DFT results

1. BaHf$_3$O$_9$Sr$_2$ (P4/mmm): MACE-MPA-0+D3(BJ) (machine-learned potential) shear modulus (Hill average) 101.2 GPa, Young's modulus (Hill average) 252.7 GPa, elastic constant C11 337.7 GPa, elastic constant C12 84.25 GPa, elastic constant C13 82.35 GPa, elastic constant C33 336.8 GPa